formula, system, functional, KE(defect Be)/KE(mode), squared amplitude of the normalised mass-weighted eigenvector on one N atom at a distance of 1.60 Å from the defect B, KE(defect B)/KE(mode), squared amplitude of the normalised mass-weighted eigenvector on one N atom at a distance of 1.66 Å from the defect B, squared amplitude of the normalised mass-weighted eigenvector on one N atom at a distance of 1.65 Å from the defect B, squared amplitude of the normalised mass-weighted eigenvector on one N atom at a distance of 1.67 Å from the defect B
alpha-GaN, "Be_Ga-B_Ga complex, charge 0, Cs symmetry, local vibrational mode: the 10th highest of 11, in a phonon gap", r2SCAN, 0.25, 0.17, 0.14, 0.08, 0.08, 0.05